## GaAl7P8 (space group P3m1), neutral Li interstitial, 48-atom cell, from the pure elements
SevenNet-l3i5 (machine-learned potential) results
formation enthalpy: -0.59 eV

## Pt2S5Se3Sn2 (space group Pm), neutral S-site vacancy (site 5 of 5), 24-atom supercell, elemental reference states
PET-MAD-S 1.6+D3(BJ) (machine-learned potential) results
formation enthalpy: 2.31 eV

## Hf3Pd4 (space group R-3), neutral Hf antisite on the Pd site (14-fold site), Hf-rich case, periodic cell with 28 atoms
DFT (r2SCAN) results
formation enthalpy: 0.80 eV

## Al5Co4Pt (space group P4/mmm), neutral Co-site vacancy (site 2 of 2), 40-atom supercell, elemental reference states
MACE-MPA-0 (machine-learned potential) results
formation enthalpy: 1.28 eV

## B4Mo2Ti3W (space group Amm2), neutral Mo antisite on the Ti site (12-fold site), 30-atom supercell, elemental reference states
DFT-PBEsol results
formation enthalpy: 0.55 eV

## CdK2Sn (space group Cmcm), neutral Cd-site vacancy, 32-atom supercell, elemental reference states
hybrid DFT (HSE06) results
formation enthalpy: 1.51 eV

## S5Se3VW3 (space group Pm), neutral W antisite on the Se site (site 3 of 3), 24-atom supercell, elemental reference states
optPBE-vdW results
remark: doubtful: it includes the strain energy of another functional's geometry
formation enthalpy: 3.82 eV

## CdHg3SeTe3 (space group Amm2), neutral Se-site vacancy, 32-atom supercell, elemental reference states
DFT-PBEsol results
formation enthalpy: 2.10 eV

## Ga3V5 (space group Fmmm), neutral vanadium-site vacancy (11-fold site), V-rich case, periodic cell with 32 atoms
PET-MAD-S 1.6 (machine-learned potential) results
formation enthalpy: 1.87 eV

## LaMg2 (space group P6_3/mmc), neutral Mg-site vacancy (site 1 of 2), La-rich case, periodic cell with 36 atoms
rMS-RPBEl results
remark: doubtful: it includes the strain energy of another functional's geometry
formation enthalpy: 1.08 eV

## AlAs2Ga7Sb6 (space group Pm), neutral Ga-site vacancy (site 7 of 7), 32-atom supercell, elemental reference states
vdW-DF-cx results
remark: doubtful: it includes the strain energy of another functional's geometry
formation enthalpy: 1.83 eV

## IrAl2O6 (space group P42/mnm), neutral Al-on-Ir antisite, 36-atom cell, from the pure elements
hybrid DFT (HSE06) results
remark: doubtful: it includes the strain energy of another functional's geometry
formation enthalpy: -2.60 eV

## AlHf4N2Zn (space group P-6m2), neutral Al-site vacancy, 32-atom supercell, elemental reference states
r2SCAN+SOC results
remark: doubtful: it includes the strain energy of another functional's geometry
formation enthalpy: 3.38 eV

## Al2LaPd5 (space group I4/mmm), neutral Al-site vacancy, 32-atom supercell, elemental reference states
MACE-MPA-0 (machine-learned potential) results
formation enthalpy: 2.14 eV

## TaRu5 (space group C2/c), neutral Ru-on-Ta antisite, 36-atom cell, Ru-rich
vdW-DF3-opt1 results
remark: doubtful: it includes the strain energy of another functional's geometry
formation enthalpy: 0.43 eV

## CdHg6SeTe6 (space group Imm2), neutral Se-on-Hg antisite (site 3 of 3), 28-atom cell, from the pure elements
r2SCAN+D4 results
formation enthalpy: 1.40 eV